First-principles data

formula & symmetry & case & observed & method & remark & result \\
\hline
In3Al3P4Sb2 & P1 & neutral P vacancy (site 2 of 4), 24-atom cell & - & DFT-r2SCAN & - & mean outward displacement of first-shell atoms from the defect site -0.109 angstrom; largest host-atom relaxation distance 0.705 angstrom \\
Mn3N2 & I4/mmm & Se substituting for N, 1 in 16 & - & DFT-PBEsol & - & unit-cell parameter a 2.827 angstrom; cell length c 12.11 angstrom; average of the 6 shortest interatomic distances from the doping site 2.324 angstrom; relative variation of the volume per atom 5.555 % \\
W2Ru3Ir3 & P-6m2 & neutral W-on-Ru antisite, 24-atom cell, from the pure elements & - & DFT-HSE06 & doubtful: it includes the strain energy of another functional's geometry & energy of formation 1.1 eV \\
MgIn$_{8}$ intermetallic & I4/mmm & substitutional Cu on the Mg site, 1 out of 4 & - & HISS & - & electronic density of states near the Fermi level (within about 0.4 eV) 0.388 states/eV per atom \\
ordered NbSe$_{1.75}$S$_{0.25}$ & P3m1 & - & - & DFT (LDA) & - & computed E$_{gap}$ 0.0 eV \\
Hf$_{5}$IrNi$_{2}$ intermetallic & Fmmm & neutral Ni-on-Hf antisite defect (15-fold site), 32-atom supercell, referenced to the pure elements & - & DFT-HSE06 & doubtful: it includes the strain energy of another functional's geometry & energy of formation 0.7 eV \\
copper sulfide CuS$_{2}$ & R$\bar{3}$m & - & - & HISS & - & electronic density of states near the Fermi level (within about 0.2 eV) 0.346 states/eV per atom; average v$_{F}$ 7.409 10⁵ m/s \\
CaMg$_{4}$La$_{5}$ intermetallic & P4/mmm & - & - & DFT-PBEsol & - & bulk modulus B$_{0}$ 32 GPa \\
tantalum niobium tungsten silicide TaNbWSi$_{6}$ & Fmm2 & - & - & DFT-PBEsol & - & θ$_{D}$ from the mean sound velocity 608.4 K \\
Ti2Si3C5 & Imm2 & Ge substituting for C (next to 4 Si), 1 in 25 & - & DFT-PBEsol & - & energy of substitution 2.2 eV \\
LaNi2SnP & P4/nmm & (100) surface, 6.4 Å film & - & DFT-HSE06 & - & E$_{vac}$ − E$_{F}$ 3.4 eV \\
Si₄SOSe₆ & Cm, No. 8 & - & - & rVV10 & - & hole conductivity effective mass (directional harmonic mean) 2.279 m₀ \\
BaSnGe & P2/c & - & - & PET-OMat-S (machine-learned potential) & - & formation energy -0.5 eV/atom \\
Ca$_{3}$Zn$_{9}$InGa$_{2}$ intermetallic & Fmm2 & - & - & DFT-PBEsol & - & electronic density of states near the Fermi level (within about 0.4 eV) 0.408 states/eV per atom; ΔH$_{mix}$ relative to CaZn$_{3}$Ga (I4mm) and CaZn$_{3}$In (I4mm) -0.647 meV atom⁻¹ \\
MgMnZn$_{6}$ intermetallic & Amm2 & - & - & DFT-PBEsol & - & unit-cell parameter a 4.074 angstrom; b-axis lattice constant 8.286 angstrom; cell length c 6.798 angstrom; crystal density 6.824 g/cm^3; average nearest-neighbour interatomic distance 2.571 angstrom; shortest interatomic distance d$_{min}$ 2.457 angstrom \\
niobium boride NbB & Fm$\bar{3}$m & - & NbB (B_f, Cmcm): band gap 0 eV (a metal, no gap) & DFT-HSE06 & - & computed E$_{gap}$ 0.0 eV \\